| formula | symmetry | case | functional | remark | result |
|---|---|---|---|---|---|
| gas-phase reaction CH3CH2OH + Si(OCH3)(OSiH3)3 → CH3OH + Si(OSiH3)3(OCH2CH3) | - | second reactant: a molecular model of a methoxy group; surface modeled: silica | PW6B95-D3(BJ)//ωB97X-D3(BJ) | not checked against measurements | activation enthalpy at 298 K (from separated reactants, singlet path) 65.5 kJ/mol |
| CuNbTe2 | P21/m | r2SCAN structure, axes b < a < c | PBEsol + Boltzmann transport with a constant mean free path | the same calculation in r2SCAN missed its lab check; so anisotropic that a polycrystal's value can lie far from the mean | apparent carrier density from the size of the mean Hall coefficient at 295 K 7.34 ×10²² cm⁻³; Hall mobility at 295 K per nm of mean free path 0.222 cm²/(V s) |
| O guest atoms at the symmetric (10-12)[1-210] tilt boundary of hcp Ru | - | solute in interstitial positions, 5.84 per nm² of boundary area | DFT (r2SCAN) | - | shortest O-Ru distance 2.00 Å; Bader charge of the O solute -0.98 e; expansion normal to the boundary, relative to the clean one 0.46 Å |
| amorphous 1:2:1 indium-gallium-zinc oxide | - | Ga atom (bonded to 4 O at 1.80 to 1.91 Å), quenched, defect-free, sample ID 2 | r2SCAN with semicore states | such values missed their lab check; a learned potential made the glass | quadrupole coupling C_Q of ⁷¹Ga 22.6 MHz |
| amorphous In-Ga-Zn oxide (In:Ga:Zn = 1:1:2) | - | Zn atom (neighbours O at 1.95, 1.98 and 2.07 Å; H at 1.58 Å; nearest metal Zn at 2.81 Å; 1.58 Å from the defect) at an O vacancy holding one H (charge -1; as H on metal; the missing O was bonded to 1 In and 2 Zn; nearest metals Zn at 1.6 Å, Zn at 1.9 Å, In at 2.0 Å, Zn at 3.0 Å and Zn at 3.1 Å) | DFT (r2SCAN) | not checked against measurements; a learned potential made the glass; it may ionize in a larger cell; metals trap two of the electrons, and in HSE06 such forms are almost never as stable as charge +1; without the cell's charged background, about 0.2 eV higher per unit of positive charge; with the core hole its sign may differ | initial-state Zn 1s binding-energy shift (relative to its element's mean in the defect-free film) 0.60 eV; initial-state Zn 1s binding-energy shift (relative to the same atom without the defect) 0.38 eV |
| SiHCl* dissociation to SiH* + Cl* at the (110) surface of tungsten | - | - | r2SCAN+rVV10//rev-vdW-DF2 | the same calculation in rev-vdW-DF2 missed its lab check | activation barrier from the adsorbed reactant 0.62 eV |
| (21-30) 180° domain wall in wurtzite AgI | - | IDB* inversion domain boundary, kinks every 2½ unit cells, wall step by motion of these kinks, biaxial strain of +3% normal to the c axis | HSE06 on r2SCAN+rVV10 geometries | not checked against measurements | wall energy 73.8 mJ/m²; barrier for the whole wall to move one step 9.3 mJ/m² |
| bare TiN(100) slab | - | reaction Mo(MeCp)(CO)2(NO) → O* + C8H7MoNO2* (Mo(MeCp)(CO)2(NO) = dicarbonyl(methylcyclopentadienyl)(nitrosyl)molybdenum) at a full inhibitor layer of acetylacetone (enol) (bound by Hacac → C5H7O2* + ½ H2; 3.4 per nm²), A = 1.78 nm² per cell | r2SCAN+rVV10 | not checked against measurements; its electronic state is in doubt | activation barrier (from the adsorbed state) 1.81 eV |